Computed values

## ZnHg3TeSe3 [Cm]
PBEsol results
average volume per atom: 28.4 Å^3/atom

## Zn2SnSiAs3P [P1]
HISS+SOC results
average volume per atom: 22.4 Å^3/atom